HSE06 (relaxed in HSE06) + transition-state theory with r2SCAN prefactors gives interstitial H in amorphous InGaZnO4 of low density (4.75 g/cm³) (168-atom sample no. 8) (remark: a learned potential made the glass; the activation energy is too high, to judge by measurements) a log10 of the defect's diffusivity in cm²/s (at 100 °C, Fermi level at the conduction band minimum, with trapping at charge -1) of -26.4, a log10 of the defect's diffusivity in cm²/s (at 200 °C, Fermi level at the conduction band minimum, with trapping at charge -1) of -21.3, a log10 of the defect's diffusivity in cm²/s (at 300 °C, Fermi level at the conduction band minimum, with trapping at charge -1) of -18.0 and a log10 of the defect's diffusivity in cm²/s (at 400 °C, Fermi level at the conduction band minimum, with trapping at charge -1) of -15.6.
HSE06 (relaxed in HSE06) + transition-state theory with r2SCAN prefactors predicts that O vacancy in amorphous In–Zn–O with a cation ratio In:Zn of 5:1 (sample #1, 174 atoms) (remark: a learned potential made the glass; not checked against measurements) has a log10 of the defect's diffusivity in cm²/s (charge +2, at 100 °C) of -18.0, a log10 of the defect's diffusivity in cm²/s (charge +2, at 200 °C) of -14.7, a log10 of the defect's diffusivity in cm²/s (charge +2, at 300 °C) of -12.4 and a log10 of the defect's diffusivity in cm²/s (charge +2, at 400 °C) of -10.9.
r2SCAN + transition-state theory gives H interstitial in amorphous In-Ga-Zn-O (In:Ga:Zn = 3:2:1) (sample #7, 174 atoms) (remark: a learned potential made the glass; the activation energy is too high, to judge by measurements) a log10 of the defect's diffusivity in cm²/s (charge +1, at 100 °C) of -19.0, a log10 of the defect's diffusivity in cm²/s (charge +1, at 200 °C) of -15.1, a log10 of the defect's diffusivity in cm²/s (charge +1, at 300 °C) of -12.6 and a log10 of the defect's diffusivity in cm²/s (charge +1, at 400 °C) of -10.8.
DD-PBE0 + transition-state theory with r2SCAN prefactors gives H interstitial in amorphous In-Ga-Zn-O (In:Ga:Zn = 4:1:1) (average over samples) (remark: a learned potential made the glass; the activation energy is too high, to judge by measurements) a log10 of the defect's diffusivity in cm²/s (at 100 °C, Fermi level at the conduction band minimum, with trapping at charge -1) of -19.6, a log10 of the defect's diffusivity in cm²/s (at 200 °C, Fermi level at the conduction band minimum, with trapping at charge -1) of -15.8, a log10 of the defect's diffusivity in cm²/s (at 300 °C, Fermi level at the conduction band minimum, with trapping at charge -1) of -13.2 and a log10 of the defect's diffusivity in cm²/s (at 400 °C, Fermi level at the conduction band minimum, with trapping at charge -1) of -11.4.
HSE06 (relaxed in HSE06) + transition-state theory with r2SCAN prefactors gives interstitial H in amorphous In-Ga-Zn oxide (In:Ga:Zn = 1:4:1) (174-atom sample no. 7) (remark: a learned potential made the glass; the activation energy is too high, to judge by measurements) a log10 of the defect's diffusivity in cm²/s (at 100 °C, Fermi level at the conduction band minimum, with trapping at charge -1) of -18.7, a log10 of the defect's diffusivity in cm²/s (at 200 °C, Fermi level at the conduction band minimum, with trapping at charge -1) of -15.2, a log10 of the defect's diffusivity in cm²/s (at 300 °C, Fermi level at the conduction band minimum, with trapping at charge -1) of -12.9 and a log10 of the defect's diffusivity in cm²/s (at 400 °C, Fermi level at the conduction band minimum, with trapping at charge -1) of -11.3.
HISS + transition-state theory with r2SCAN prefactors predicts that oxygen vacancy in 3:1:2 amorphous In-Ga-Zn oxide (In:Ga:Zn cation ratio) (average over samples) (remark: a learned potential made the glass; not checked against measurements) has a log10 of the defect's diffusivity in cm²/s (at 100 °C, Fermi level at the conduction band minimum, with trapping at charge 0) of -22.4, a log10 of the defect's diffusivity in cm²/s (at 200 °C, Fermi level at the conduction band minimum, with trapping at charge 0) of -17.9, a log10 of the defect's diffusivity in cm²/s (at 300 °C, Fermi level at the conduction band minimum, with trapping at charge 0) of -14.9 and a log10 of the defect's diffusivity in cm²/s (at 400 °C, Fermi level at the conduction band minimum, with trapping at charge 0) of -12.9.
r2SCAN + transition-state theory gives H interstitial in amorphous In-Ga-Zn-O (In:Ga:Zn = 2:3:1) (sample #1, 174 atoms) (remark: a learned potential made the glass; the activation energy is too high, to judge by measurements) a log10 of the defect's diffusivity in cm²/s (charge +1, at 100 °C) of -17.8, a log10 of the defect's diffusivity in cm²/s (charge +1, at 200 °C) of -14.1, a log10 of the defect's diffusivity in cm²/s (charge +1, at 300 °C) of -11.8 and a log10 of the defect's diffusivity in cm²/s (charge +1, at 400 °C) of -10.2.
DD-PBE0 + transition-state theory with r2SCAN prefactors gives an O vacancy in amorphous In-Ga oxide (In:Ga = 1:5) (180-atom sample no. 5) (remark: a learned potential made the glass; not checked against measurements) a log10 of the defect's diffusivity in cm²/s (at 100 °C, Fermi level at the conduction band minimum, with trapping at charge 0) of -39.8, a log10 of the defect's diffusivity in cm²/s (at 200 °C, Fermi level at the conduction band minimum, with trapping at charge 0) of -31.4, a log10 of the defect's diffusivity in cm²/s (at 300 °C, Fermi level at the conduction band minimum, with trapping at charge 0) of -25.9 and a log10 of the defect's diffusivity in cm²/s (at 400 °C, Fermi level at the conduction band minimum, with trapping at charge 0) of -22.1.
HISS + transition-state theory with r2SCAN prefactors predicts that H interstitial in amorphous In-Ga-Zn-O (In:Ga:Zn = 5:1:6) (average over samples) (remark: a learned potential made the glass; the activation energy is too high, to judge by measurements) has a log10 of the defect's diffusivity in cm²/s (at 100 °C, Fermi level at the conduction band minimum, with trapping at charge -1) of -16.8, a log10 of the defect's diffusivity in cm²/s (at 200 °C, Fermi level at the conduction band minimum, with trapping at charge -1) of -13.5, a log10 of the defect's diffusivity in cm²/s (at 300 °C, Fermi level at the conduction band minimum, with trapping at charge -1) of -11.4 and a log10 of the defect's diffusivity in cm²/s (at 400 °C, Fermi level at the conduction band minimum, with trapping at charge -1) of -9.9.
HSE06 + transition-state theory with r2SCAN prefactors gives an O vacancy in amorphous In-Ga-Zn oxide (In:Ga:Zn = 1:3:2) (mean over samples) (remark: a learned potential made the glass; not checked against measurements) a log10 of the defect's diffusivity in cm²/s (charge +2, at 100 °C) of -22.7, a log10 of the defect's diffusivity in cm²/s (charge +2, at 200 °C) of -18.2, a log10 of the defect's diffusivity in cm²/s (charge +2, at 300 °C) of -15.2 and a log10 of the defect's diffusivity in cm²/s (charge +2, at 400 °C) of -13.2.
r2SCAN + transition-state theory gives an O vacancy in amorphous Ga-Zn oxide (Ga:Zn = 1:1) (mean over samples) (remark: a learned potential made the glass; not checked against measurements) a log10 of the defect's diffusivity in cm²/s (at 100 °C, Fermi level at the conduction band minimum, with trapping at charge 0) of -24.1, a log10 of the defect's diffusivity in cm²/s (at 200 °C, Fermi level at the conduction band minimum, with trapping at charge 0) of -19.2, a log10 of the defect's diffusivity in cm²/s (at 300 °C, Fermi level at the conduction band minimum, with trapping at charge 0) of -16.1 and a log10 of the defect's diffusivity in cm²/s (at 400 °C, Fermi level at the conduction band minimum, with trapping at charge 0) of -13.9.
HSE06 + transition-state theory with r2SCAN prefactors gives H interstitial in an amorphous In-Ga mixed oxide (In:Ga = 2:1 by moles of metal) (sample #8, 180 atoms) (remark: a learned potential made the glass; the activation energy is too high, to judge by measurements) a log10 of the defect's diffusivity in cm²/s (charge +1, at 100 °C) of -19.5, a log10 of the defect's diffusivity in cm²/s (charge +1, at 200 °C) of -15.6, a log10 of the defect's diffusivity in cm²/s (charge +1, at 300 °C) of -13.1 and a log10 of the defect's diffusivity in cm²/s (charge +1, at 400 °C) of -11.3.